Calculated properties

Ca3Bi2Sb (calcium bismuth antimonide) [No. 193]
functional: r²SCAN+rVV10
formation energy: -1.0 eV/atom